First-principles data

cubic In6NBr3 [Fm-3m, No. 225] | PBEsol | mass per unit volume: 4.995 g/cm3 | avg. NN distance r_NN: 2.742 angstrom | length of lattice vector a: 10.78 angstrom | mean first-shell distance at the In site: 2.397 angstrom